At the r²SCAN level, PbSrZr2O6 (P4/mmm) (external pressure of 6 GPa) shows an a of 4.109 Å, a lattice parameter c of 8.223 Å, a mass density of 6.856 g/cc, a ⟨d_NN⟩ of 2.221 Å and an avg. NN distance at the Zr site (6 neighbors) of 2.055 Å.

At the MACE-MPA-0 (machine-learned potential) level, Au4Li4Ge (I4/mmm) shows a single-crystal elastic constant C44 of 25.39 GPa, a Hill-averaged Poisson ratio of 0.353, a longitudinal sound speed in the polycrystalline material of 2.824 km s⁻¹, an aggregate shear-wave velocity V_S of 1.347 km s⁻¹ and a Debye temperature from elastic constants of 175.1 K.